First-principles data

Compound  Space group  Method  Remark  Result
GaSnO(BO3)  Pnma  r2SCAN  -  ε_inf 4.12; ε_ionic 8.23; index of refraction 2.03; double refraction 0.144; reflectance R (hν < E_g) 0.115; α_e 10.3 Å³ per formula unit
MnFe2F8  I-42m  r²SCAN+U and HSE06  -  ε_inf 2.81; ε_ionic 14.6; index of refraction 1.68; double refraction 0.050; reflectance R (hν < E_g) 0.064; α_e 11.3 Å³ per formula unit
La2CuAlS5  Cmc2_1  r2SCAN  -  ε_inf 7.26; ε_ionic 10.9; index of refraction 2.69; double refraction 0.038; reflectance R (hν < E_g) 0.210; α_e 30.8 Å³ per formula unit
LaBi5O9  Cm  r2SCAN  has imaginary modes  ε_inf 5.66; index of refraction 2.38; double refraction 0.094; reflectance R (hν < E_g) 0.167; α_e 37.2 Å³ per formula unit; wavenumber of the highest-lying longitudinal polar phonon 643 cm-1